DFT results

1. Hf2Se3 in R-3: PET-MAD-S 1.6 (machine-learned potential) frequency of the lowest Γ-point optical mode (negative values denote imaginary frequencies) 70.07 cm-1